We ran mTASK on Al2GaP2As (space group I-4m2) (remark: doubtful) and found that its average electron effective mass is 0.35 m_0. We ran GFN1-xTB (tight binding) on CuAg3Cl4 (space group I-42m) and found that its bulk modulus K is 46 GPa. We ran SevenNet-l3i5 (machine-learned potential) on CdPbBaO2Br2 (space group Cm) and found that its softest optical mode frequency at q = 0 (negative if unstable) is 47.57 cm^-1. When Zn3CdMg2O6 (space group P3m1) (under biaxial strain of -1.6% in the (10-10) plane) is calculated with GGA-PBEsol, the ΔE vs. the undeformed cell is 4.948 meV atom⁻¹ and the mean in-plane stress σ∥ (positive = tensile) is -5.016 GPa. When PdPtTi (space group P4/nmm) is calculated with MACE-MPA-0 (machine-learned potential), the softest optical mode frequency at q = 0 (negative if unstable) is 72.98 cm^-1. We ran PET-OMat-S (machine-learned potential) on AgLaCdCa (space group P4mm) and found that its bulk modulus K is 37 GPa. When Ir2Zr2Ca (space group I4/mmm) is calculated with r2SCAN+rVV10, the formation enthalpy is -0.7 eV per atom. We ran PET-OMat-S (machine-learned potential) on In4GaAsSb4 (space group R3m) (at 3 GPa) (remark: without LO-TO splitting) and found that its highest optical phonon frequency at Γ is 213 cm^-1. When Mo3N (space group P-6m2) is calculated with PET-MAD-S 1.6 (machine-learned potential), the formation enthalpy is -0.2 eV per atom. When Zr4SiSn (space group I422) is calculated with PET-OMat-S (machine-learned potential), the elastic constant C44 is 92.22 GPa, the Poisson's ratio (Voigt–Reuss–Hill average) is 0.221, the longitudinal sound velocity vl (polycrystalline) is 5.785 km s⁻¹, the speed of sound (shear waves, polycrystal) is 3.462 km s⁻¹ and the θD from the mean sound velocity is 411.7 K. When TiAu4 (space group I4/m) (+1.6% biaxial strain in the (110) plane) is calculated with EAM (force field), the softest optical mode frequency at q = 0 (negative if unstable) is 69.54 cm^-1. When MgLuNO (space group Pmma) is calculated with r2SCAN+D3(BJ)-ATM, the harmonic mean of the directional hole effective masses is 0.499 m_0.